First-principles data

| Crystal | Symmetry | System | Theory | Remark | Result |
|---|---|---|---|---|---|
| CaFe2Si2 | I4/mmm | +1% uniaxial strain along [100] | hybrid DFT (HSE06) | doubtful | energy relative to the unstrained cell 0.624 meV/atom; uniaxial stress, positive in tension 0.980 GPa |
| zinc-blende boron phosphide | F-43m | +4.5% shear, axes [001] and [110] | DFT (r2SCAN) | - | energy relative to the unstrained cell 14.65 meV/atom; shear stress 8.962 GPa |
| CdZnHg2STe3 | Amm2 | -2.4% biaxial strain in the (001) plane, other dimensions held | DFT (r2SCAN) | - | energy relative to the unstrained cell 11.80 meV/atom; mean in-plane stress, positive in tension -2.674 GPa |
| CsH2N | Cm | +2% biaxial strain in the (100) plane, other dimensions held | vdW-DF2 | - | energy relative to the unstrained cell 0.935 meV/atom; mean in-plane stress, positive in tension 0.593 GPa |
| lonsdaleite silicon | - | -2% (11-20) biaxial strain | DFT-LDA | - | energy relative to the unstrained cell 10.71 meV/atom; mean in-plane stress, positive in tension -4.321 GPa |
| triclinic V₂O₅ (vanadium pentoxide) | P-1 | -2% [100] uniaxial strain | rVV10 | - | energy relative to the unstrained cell 0.503 meV/atom; uniaxial stress, positive in tension -0.646 GPa |
| tetragonal strontium carbide | - | +1% (100) biaxial strain | DFT (r2SCAN) | - | energy relative to the unstrained cell 1.538 meV/atom; mean in-plane stress, positive in tension 1.336 GPa |
| rhombohedral ordered SnSe₀.₅S₁.₅ | R-3m | +2.4% (0001) biaxial strain, out-of-plane dimension fixed | DFT (PBEsol) | - | energy relative to the unstrained cell 7.841 meV/atom; mean in-plane stress, positive in tension 2.078 GPa |
| LiNbO3-type zinc metatitanate | - | uniaxial strain ∥ [0001]: -4.5%, transverse dimensions constant | PET-OMAD-S+D3(BJ) (machine-learned potential) | - | energy relative to the unstrained cell 17.60 meV/atom; uniaxial stress, positive in tension -12.84 GPa |
| wurtzite zinc oxide | P6₃mc | +1.8% shear, axes [1-100] and [11-20] | DFT (r2SCAN) | - | energy relative to the unstrained cell 0.503 meV/atom; shear stress 0.700 GPa |
| Ba2LaTaO6 | R-3 | +2.4% biaxial strain in the (10-10) plane | MACE-MPA-0 (machine-learned potential) | - | energy relative to the unstrained cell 7.258 meV/atom; mean in-plane stress, positive in tension 3.744 GPa |
| tetragonal ordered Hf₀.₅Zr₀.₅GeO₄ | I-4m2 | -1.5% (100) biaxial strain | PET-OMat-S (machine-learned potential) | - | energy relative to the unstrained cell 7.804 meV/atom; mean in-plane stress, positive in tension -7.202 GPa |